SevenNet-l3i5 (machine-learned potential) run on Pd3NiPtZr in R3m, #160 (remark: doubtful: the cell and its end members may not have kept one structure) finished: ΔE_mix vs. F-43m ZrPtNi4 and F-43m ZrPtPd4 = -3.274 meV atom⁻¹